First-principles data

At the HSE06 on r2SCAN geometries level, an O atom (bonded to 1 In and 3 Ga; 3.07 Å from the defect) at interstitial H (charge +1; as a hydroxyl; nearest metals Ga at 2.4 Å, Ga at 2.4 Å, Ga at 2.7 Å, Ga at 2.8 Å and Ga at 3.0 Å) in In-Ga-O in the amorphous phase (In:Ga at. ratio 1:2) (remark: such values missed their lab check; a learned potential made the glass; includes a lasting rearrangement of the glass) shows an oxygen-17 quadrupolar coupling C_Q of 3.82 MHz.
At the transition-state theory on RPBE-D3(0) on r2SCAN+rVV10 geometries level, one Ne atom on free-standing graphene with a 21.8° tilt boundary of pentagons and heptagons (remark: not checked against measurements; rough, by a factor of ten or more; no tunnelling) shows a base-10 logarithm of the membrane-crossing rate per opening in s⁻¹ from the gas phase at 1 bar and 25 °C of -215.8 and a base-10 logarithm of the membrane-crossing rate per opening in s⁻¹ from the gas phase at 1 bar and 400 °C of -92.5.
At the HISS level, Au on Hf's site in monoclinic HfO2 (P21/c) (net spin 0 μB at charge +1 and 1 μB at charge 0, in a metastable form at charge 0) (remark: one charge is never the lowest (negative U); such barriers missed their lab check, and real ones can be far lower) shows a nonradiative electron capture barrier in the Marcus approximation, charge state +1 before capture of 1.58 eV.
At the DD-r2SCAN level, nitrogen in an interstitial position (N(i)) in diamond cubic silicon (Fd-3m) (μ_tot(q = +1) = 0 μB, μ_tot(q = 0) = 1 μB) (remark: other motions may carry the capture; such barriers missed their lab check, and real ones can be far lower) shows a nonradiative electron capture barrier in the Marcus approximation, charge state +1 before capture of 0.68 eV.
According to r2SCAN meta-GGA, Pd on Ru's site at the top of the slip by [001] on (110) in RuAl (Pm-3m) (remark: this method probably overstates the magnetism) has a net atomic charge of Pd from Bader analysis, site nearest the fault plane of -1.39 e, a shortest interatomic distance from Pd at the site adjacent to the fault plane (closest site) of 2.457 Å, a QTAIM charge of Pd at a site remote from the fault of -1.57 e and a dNN(Pd) far from the fault of 2.625 Å.
At the rev-vdW-DF2 level, NO* + * → N* + O* on Al/Ni-terminated NiAl(110), with * a surface site (remark: not checked against measurements) shows a reaction energy with each species adsorbed separately of -2.55 eV.
According to DD-r2SCAN, S on O's site in alpha-Al2O3 (R-3c) (net spin 0 μB at charge +2 and 1 μB at charge +1) (remark: one charge is never the lowest (negative U)) has an offset ΔQ of the potential energy curve minima for charge states +2 and +1 of 4.03 amu^½ Å and a largest atomic displacement between the +2 and +1 charge states of 0.64 Å.
According to DFT (PBEsol), a single Mo adatom on Mo(100) (remark: the same calculation in r2SCAN+rVV10 missed its lab check on metal adatoms; probably depends on the cell's size) has an adatom adsorption energy, E_ads = E(slab+atom) − E(slab) − E(atom) of -6.941 eV.
According to DFT (PBEsol), tetragonal (P42/nmc) HfO2 with Mg on 6.25% of the cation sites and compensating vacancies on 3.12% of the O sites (clamped to the polar phase's (111) plane at +2% biaxial strain, in its own lowest orientation, one quasi-random Hf30Mg2O62 cell) (remark: not checked against measurements; the tetragonal cell is distorted, and is tetragonal only on average) has a pseudocubic lattice parameter, shortest axis of 5.075 Å, an intermediate pseudocubic lattice parameter of 5.082 Å and a longest pseudocubic lattice parameter of 5.164 Å.
At the LAK on r2SCAN geometries level, an In atom (bonded to 5 O at 2.09 to 2.31 Å) in InGaZnO4 in the amorphous phase (pristine structure from quench run 8) (remark: such values missed their lab check, which had only other elements; a learned potential made the glass) shows a QCC C_Q for In-115 of 434 MHz.
According to RPBE//rev-vdW-DF2, SiH2CH3/t-MoSi2(112) (Si-terminated) (remark: the same calculation in rev-vdW-DF2 missed its lab check) has a formation energy w.r.t. CH4(g) + SiH4(g) + H2(g) of -0.16 eV.
At the ωB97X-D3(BJ) level, the gas-phase oxidative-addition pathway from RhCl(CO)2 + NH3 to RhH(NH2)Cl(CO)2 shows a Hirshfeld partial charge on Rh in the reaction product of 0.37 e.